Calculated properties

1. monoclinic PdPt₃Ge₄ in Pm, No. 6, (010) in-plane biaxial strain of +2.25%: DFT-PBE electronic density of states near the Fermi level (within about 0.2 eV) 0.273 states/eV per atom, strain energy 8.041 meV per atom, average in-plane stress (tensile positive) 3.231 GPa
2. orthorhombic Zn₅SSe₃Te in Imm2, No. 44, (001) in-plane biaxial strain of +3%: mBJ computed smallest direct gap 2.487 eV
3. monoclinic NbWSi₄ in C2/m, No. 12, (001) in-plane biaxial strain of -2%: CHGNet 0.3.0 (machine-learned potential) V/N 14.2 A^3/atom
4. monoclinic Ba₄ZrSnO₈ in C2/m, No. 12: rigid-ion Morse (force field) incompressibility 106 GPa
5. Li3CuO3 in P42/mnm, +3% biaxial strain in the (001) plane: DFT-PBE strain perpendicular to the (001) plane -2.499 %
6. trigonal Ga₅AlN₆ in P3m1, No. 156: HSE06@PBE computed smallest direct gap 3.473 eV
7. tetragonal ordered Mn₃Ge₀.₅Si₀.₅ in P4/mmm, No. 123: RPBE (remark: not the ground state; doubtful: it includes the strain energy of another functional's geometry) enthalpy of formation -0.12 eV atom⁻¹
8. tetragonal Sr₂HfZrO₆ in I4/m, No. 87: DFT (r2SCAN) (remark: doubtful: it includes the strain energy of another functional's geometry) enthalpy of formation -3.69 eV atom⁻¹